r²SCAN gives an ordered alloy with silver at a site fraction x = 1/16 on the ruthenium sublattice of Ru [P63/mmc] (charge-neutral Ru15Ag cell with P-6m2 symmetry) (remark: good to about 1 Å³) a misfit volume per Ag solute atom with respect to the pure host of 3.1 Å^3.